Relaxed structures from a DFT study of the etch step (*Si)2(*SiI)SiI → the surface without it + SiI2(g) (SiI2 leaving, with its neighbour's I) on Si(100)-(2×1), with one I on each dimer atom

They can include metastable forms and reference structures, such as a clean host or a free molecule. Learned potentials proposed many of the starting structures, and made any amorphous part.

A slab (H16I6Si55), relaxed in r2SCAN+rVV10 with the first 32 atoms held:
77
Lattice="10.8715 0 0 0 10.8715 0 0 0 25" pbc="T T F"
H 0.806 0.806 6.005
H 6.239 0.804 6
H 1.912 1.912 6.005
H 7.35 1.914 6
H 3.524 3.524 6.005
H 8.957 3.522 6
H 4.63 4.63 6.005
H 10.068 4.632 6
H 0.804 6.239 6
H 6.242 6.242 6.005
H 7.348 7.348 6.005
H 1.914 7.35 6
H 3.522 8.957 6
H 8.959 8.959 6.005
H 4.632 10.068 6
H 10.066 10.066 6.005
Si 0 0 6.928
Si 5.436 0 6.928
Si 2.718 2.718 6.928
Si 8.154 2.718 6.928
Si 0 5.436 6.928
Si 5.436 5.436 6.928
Si 2.718 8.154 6.928
Si 8.154 8.154 6.928
Si 4.077 1.359 8.287
Si 9.513 1.359 8.287
Si 1.359 4.077 8.287
Si 6.795 4.077 8.287
Si 4.077 6.795 8.287
Si 9.513 6.795 8.287
Si 1.359 9.513 8.287
Si 6.795 9.513 8.287
Si 8.138 0.016 9.64
Si 5.481 2.673 9.616
Si 2.68 5.474 9.642
Si 10.868 8.157 9.628
Si 0.001 2.741 9.659
Si 8.169 5.418 9.655
Si 5.412 8.153 9.659
Si 2.736 10.856 9.655
Si 4.095 4.059 10.844
Si 9.505 9.521 10.947
Si 1.408 1.398 10.973
Si 6.756 6.745 10.973
Si 6.809 1.345 11.065
Si 9.549 4.109 11.075
Si 1.314 6.839 11.053
Si 4.045 9.476 11.075
Si 0.029 0.02 12.249
Si 8.134 8.125 12.249
Si 2.82 2.786 12.284
Si 5.368 5.334 12.284
Si 8.176 2.75 12.417
Si 5.404 10.849 12.417
Si 0.018 5.499 12.505
Si 2.654 8.136 12.505
Si 9.666 1.413 13.664
Si 4.145 1.462 13.74
Si 6.692 4.008 13.74
Si 1.723 4.328 13.691
Si 3.825 6.43 13.691
Si 6.74 9.359 13.663
Si 9.403 6.891 13.806
Si 1.262 9.623 13.806
Si 8.516 10.509 14.78
Si 2.283 0.603 14.899
Si 0.683 2.437 14.873
Si 7.55 5.87 14.899
Si 5.717 7.47 14.873
Si 10.26 8.765 15.017
Si 5.322 2.832 15.308
I 7.089 1.065 16.471
I 0.053 2.907 17.197
I 5.25 8.104 17.197
I 2.906 0.291 17.259
I 7.862 5.246 17.259
I 10.823 8.202 17.34

A slab (H16I6Si55), relaxed in r2SCAN+rVV10 with the first 32 atoms held:
77
Lattice="10.8715 0 0 0 10.8715 0 0 0 25" pbc="T T F"
H 0.806 0.806 6.005
H 6.239 0.804 6
H 1.912 1.912 6.005
H 7.35 1.914 6
H 3.524 3.524 6.005
H 8.957 3.522 6
H 4.63 4.63 6.005
H 10.068 4.632 6
H 0.804 6.239 6
H 6.242 6.242 6.005
H 7.348 7.348 6.005
H 1.914 7.35 6
H 3.522 8.957 6
H 8.959 8.959 6.005
H 4.632 10.068 6
H 10.066 10.066 6.005
Si 0 0 6.928
Si 5.436 0 6.928
Si 2.718 2.718 6.928
Si 8.154 2.718 6.928
Si 0 5.436 6.928
Si 5.436 5.436 6.928
Si 2.718 8.154 6.928
Si 8.154 8.154 6.928
Si 4.077 1.359 8.287
Si 9.513 1.359 8.287
Si 1.359 4.077 8.287
Si 6.795 4.077 8.287
Si 4.077 6.795 8.287
Si 9.513 6.795 8.287
Si 1.359 9.513 8.287
Si 6.795 9.513 8.287
Si 8.145 0.008 9.641
Si 5.492 2.662 9.616
Si 2.677 5.477 9.631
Si 10.861 8.164 9.637
Si 10.862 2.742 9.651
Si 8.171 5.416 9.662
Si 5.412 8.164 9.651
Si 2.738 10.854 9.663
Si 4.096 4.057 10.814
Si 1.377 1.387 10.961
Si 1.315 6.839 11.046
Si 6.767 6.777 10.96
Si 9.5 9.526 10.975
Si 6.824 1.329 11.072
Si 9.538 4.085 11.089
Si 4.068 9.487 11.089
Si 2.788 2.797 12.227
Si 5.356 5.365 12.227
Si 0.013 0.035 12.286
Si 8.118 8.141 12.286
Si 8.186 2.704 12.454
Si 0.018 5.483 12.486
Si 2.671 8.135 12.486
Si 5.449 10.839 12.454
Si 4.129 1.483 13.683
Si 6.671 4.025 13.683
Si 1.738 4.332 13.673
Si 3.822 6.415 13.673
Si 9.663 1.392 13.775
Si 9.411 6.857 13.778
Si 6.762 9.362 13.775
Si 1.297 9.615 13.779
Si 2.307 0.606 14.876
Si 0.727 2.455 14.91
Si 7.548 5.847 14.875
Si 5.699 7.426 14.909
Si 8.61 10.415 14.944
Si 4.827 3.327 14.983
Si 10.336 8.69 14.973
I 3.111 0.255 17.172
I 7.872 0.282 17.175
I 7.9 5.042 17.171
I 0.349 3.036 17.26
I 5.118 7.804 17.26
I 0.113 8.04 17.252

A slab (H16I6Si55), relaxed in r2SCAN+rVV10 with the first 32 atoms held:
77
Lattice="10.8715 0 0 0 10.8715 0 0 0 25" pbc="T T F"
H 0.806 0.806 6.005
H 6.239 0.804 6
H 1.912 1.912 6.005
H 7.35 1.914 6
H 3.524 3.524 6.005
H 8.957 3.522 6
H 4.63 4.63 6.005
H 10.068 4.632 6
H 0.804 6.239 6
H 6.242 6.242 6.005
H 7.348 7.348 6.005
H 1.914 7.35 6
H 3.522 8.957 6
H 8.959 8.959 6.005
H 4.632 10.068 6
H 10.066 10.066 6.005
Si 0 0 6.928
Si 5.436 0 6.928
Si 2.718 2.718 6.928
Si 8.154 2.718 6.928
Si 0 5.436 6.928
Si 5.436 5.436 6.928
Si 2.718 8.154 6.928
Si 8.154 8.154 6.928
Si 4.077 1.359 8.287
Si 9.513 1.359 8.287
Si 1.359 4.077 8.287
Si 6.795 4.077 8.287
Si 4.077 6.795 8.287
Si 9.513 6.795 8.287
Si 1.359 9.513 8.287
Si 6.795 9.513 8.287
Si 5.477 2.684 9.626
Si 10.833 2.742 9.65
Si 8.193 5.412 9.65
Si 2.676 5.47 9.626
Si 5.395 8.216 9.64
Si 2.76 10.809 9.64
Si 8.137 0.01 9.658
Si 0.017 8.143 9.658
Si 4.076 4.078 10.843
Si 1.324 1.286 10.857
Si 6.829 6.867 10.858
Si 9.512 9.512 10.971
Si 6.79 1.346 11.087
Si 9.513 4.077 11.131
Si 1.364 6.808 11.087
Si 4.077 9.512 11.156
Si 2.734 2.637 12.087
Si 5.417 5.519 12.089
Si 0.006 0.008 12.291
Si 8.147 8.146 12.291
Si 8.091 2.724 12.508
Si 0.063 5.431 12.509
Si 5.423 0.065 12.552
Si 2.732 8.088 12.552
Si 1.636 3.975 13.603
Si 6.516 4.178 13.602
Si 9.606 1.364 13.771
Si 3.945 1.534 13.772
Si 4.208 6.619 13.775
Si 9.419 6.79 13.771
Si 1.277 9.537 13.775
Si 6.877 9.489 13.775
Si 4.079 4.069 14.167
Si 2.205 0.503 14.933
Si 0.615 2.295 14.894
Si 7.536 5.859 14.893
Si 5.948 7.652 14.934
Si 10.333 8.615 14.973
Si 8.692 10.411 14.973
I 8.024 0.236 17.231
I 0.358 3.197 17.16
I 7.795 4.955 17.159
I 0.129 7.919 17.231
I 2.948 0.213 17.252
I 5.209 7.943 17.253

A slab (H16I6Si55), relaxed in r2SCAN+rVV10 with the first 32 atoms held:
77
Lattice="10.8715 0 0 0 10.8715 0 0 0 27.5" pbc="T T F"
H 0.806 0.806 6.005
H 6.239 0.804 6
H 1.912 1.912 6.005
H 7.35 1.914 6
H 3.524 3.524 6.005
H 8.957 3.522 6
H 4.63 4.63 6.005
H 10.068 4.632 6
H 0.804 6.239 6
H 6.242 6.242 6.005
H 7.348 7.348 6.005
H 1.914 7.35 6
H 3.522 8.957 6
H 8.959 8.959 6.005
H 4.632 10.068 6
H 10.066 10.066 6.005
Si 0 0 6.928
Si 5.436 0 6.928
Si 2.718 2.718 6.928
Si 8.154 2.718 6.928
Si 0 5.436 6.928
Si 5.436 5.436 6.928
Si 2.718 8.154 6.928
Si 8.154 8.154 6.928
Si 4.077 1.359 8.287
Si 9.513 1.359 8.287
Si 1.359 4.077 8.287
Si 6.795 4.077 8.287
Si 4.077 6.795 8.287
Si 9.513 6.795 8.287
Si 1.359 9.513 8.287
Si 6.795 9.513 8.287
Si 8.138 0.016 9.64
Si 5.481 2.673 9.616
Si 2.68 5.474 9.642
Si 10.868 8.157 9.628
Si 0.001 2.741 9.659
Si 8.169 5.418 9.655
Si 5.412 8.153 9.659
Si 2.736 10.856 9.655
Si 4.095 4.059 10.844
Si 9.505 9.521 10.947
Si 1.408 1.398 10.973
Si 6.756 6.745 10.973
Si 6.809 1.345 11.065
Si 9.549 4.109 11.075
Si 1.314 6.839 11.053
Si 4.045 9.476 11.075
Si 0.029 0.02 12.249
Si 8.134 8.125 12.249
Si 2.82 2.786 12.284
Si 5.368 5.334 12.284
Si 8.176 2.75 12.417
Si 5.404 10.849 12.417
Si 0.018 5.499 12.505
Si 2.654 8.136 12.505
Si 9.666 1.413 13.664
Si 4.145 1.462 13.74
Si 6.692 4.008 13.74
Si 1.723 4.328 13.691
Si 3.825 6.43 13.691
Si 6.74 9.359 13.663
Si 9.403 6.891 13.806
Si 1.262 9.623 13.806
Si 8.516 10.509 14.78
Si 2.283 0.603 14.899
Si 0.683 2.437 14.873
Si 7.55 5.87 14.899
Si 5.717 7.47 14.873
Si 10.26 8.765 15.017
Si 5.322 2.832 15.308
I 7.089 1.065 16.471
I 0.053 2.907 17.197
I 5.25 8.104 17.197
I 2.906 0.291 17.259
I 7.862 5.246 17.259
I 10.823 8.202 17.34

A slab (H16I6Si55), relaxed in r2SCAN+rVV10 with the first 32 atoms held:
77
Lattice="10.8715 0 0 0 10.8715 0 0 0 27.5" pbc="T T F"
H 0.806 0.806 6.005
H 6.239 0.804 6
H 1.912 1.912 6.005
H 7.35 1.914 6
H 3.524 3.524 6.005
H 8.957 3.522 6
H 4.63 4.63 6.005
H 10.068 4.632 6
H 0.804 6.239 6
H 6.242 6.242 6.005
H 7.348 7.348 6.005
H 1.914 7.35 6
H 3.522 8.957 6
H 8.959 8.959 6.005
H 4.632 10.068 6
H 10.066 10.066 6.005
Si 0 0 6.928
Si 5.436 0 6.928
Si 2.718 2.718 6.928
Si 8.154 2.718 6.928
Si 0 5.436 6.928
Si 5.436 5.436 6.928
Si 2.718 8.154 6.928
Si 8.154 8.154 6.928
Si 4.077 1.359 8.287
Si 9.513 1.359 8.287
Si 1.359 4.077 8.287
Si 6.795 4.077 8.287
Si 4.077 6.795 8.287
Si 9.513 6.795 8.287
Si 1.359 9.513 8.287
Si 6.795 9.513 8.287
Si 8.145 0.008 9.641
Si 5.492 2.662 9.616
Si 2.677 5.477 9.631
Si 10.861 8.164 9.637
Si 10.862 2.742 9.651
Si 8.171 5.416 9.662
Si 5.412 8.164 9.651
Si 2.738 10.854 9.663
Si 4.096 4.057 10.814
Si 1.377 1.387 10.961
Si 1.315 6.839 11.046
Si 6.767 6.777 10.96
Si 9.5 9.526 10.975
Si 6.824 1.329 11.072
Si 9.538 4.085 11.089
Si 4.068 9.487 11.089
Si 2.788 2.797 12.227
Si 5.356 5.365 12.227
Si 0.013 0.035 12.286
Si 8.118 8.141 12.286
Si 8.186 2.704 12.454
Si 0.018 5.483 12.486
Si 2.671 8.135 12.486
Si 5.449 10.839 12.454
Si 4.129 1.483 13.683
Si 6.671 4.025 13.683
Si 1.738 4.332 13.673
Si 3.822 6.415 13.673
Si 9.663 1.392 13.775
Si 9.411 6.857 13.778
Si 6.762 9.362 13.775
Si 1.297 9.615 13.779
Si 2.307 0.606 14.876
Si 0.727 2.455 14.91
Si 7.548 5.847 14.875
Si 5.699 7.426 14.909
Si 8.61 10.415 14.944
Si 4.827 3.327 14.983
Si 10.336 8.69 14.973
I 3.111 0.255 17.172
I 7.872 0.282 17.175
I 7.9 5.042 17.171
I 0.349 3.036 17.26
I 5.118 7.804 17.26
I 0.113 8.04 17.252

A slab (H16I6Si55), relaxed in r2SCAN+rVV10 with the first 32 atoms held:
77
Lattice="10.8715 0 0 0 10.8715 0 0 0 27.5" pbc="T T F"
H 0.806 0.806 6.005
H 6.239 0.804 6
H 1.912 1.912 6.005
H 7.35 1.914 6
H 3.524 3.524 6.005
H 8.957 3.522 6
H 4.63 4.63 6.005
H 10.068 4.632 6
H 0.804 6.239 6
H 6.242 6.242 6.005
H 7.348 7.348 6.005
H 1.914 7.35 6
H 3.522 8.957 6
H 8.959 8.959 6.005
H 4.632 10.068 6
H 10.066 10.066 6.005
Si 0 0 6.928
Si 5.436 0 6.928
Si 2.718 2.718 6.928
Si 8.154 2.718 6.928
Si 0 5.436 6.928
Si 5.436 5.436 6.928
Si 2.718 8.154 6.928
Si 8.154 8.154 6.928
Si 4.077 1.359 8.287
Si 9.513 1.359 8.287
Si 1.359 4.077 8.287
Si 6.795 4.077 8.287
Si 4.077 6.795 8.287
Si 9.513 6.795 8.287
Si 1.359 9.513 8.287
Si 6.795 9.513 8.287
Si 5.477 2.684 9.626
Si 10.833 2.742 9.649
Si 8.193 5.412 9.65
Si 2.676 5.47 9.626
Si 5.395 8.216 9.64
Si 2.76 10.809 9.64
Si 8.137 0.01 9.658
Si 0.017 8.143 9.658
Si 4.076 4.078 10.843
Si 1.324 1.286 10.857
Si 6.829 6.867 10.858
Si 9.512 9.512 10.971
Si 6.79 1.346 11.087
Si 9.513 4.077 11.131
Si 1.364 6.808 11.087
Si 4.077 9.512 11.156
Si 2.734 2.637 12.087
Si 5.417 5.519 12.088
Si 0.006 0.008 12.291
Si 8.147 8.146 12.291
Si 8.091 2.724 12.508
Si 0.063 5.431 12.509
Si 5.423 0.065 12.552
Si 2.732 8.088 12.553
Si 1.636 3.975 13.603
Si 6.516 4.178 13.602
Si 9.606 1.364 13.771
Si 3.945 1.534 13.772
Si 4.208 6.619 13.775
Si 9.419 6.79 13.771
Si 1.277 9.537 13.775
Si 6.877 9.489 13.775
Si 4.079 4.069 14.166
Si 2.205 0.503 14.933
Si 0.615 2.295 14.894
Si 7.536 5.859 14.893
Si 5.948 7.652 14.934
Si 10.333 8.615 14.973
Si 8.692 10.411 14.973
I 8.024 0.236 17.231
I 0.358 3.197 17.16
I 7.795 4.955 17.159
I 0.129 7.919 17.231
I 2.948 0.213 17.252
I 5.209 7.943 17.253
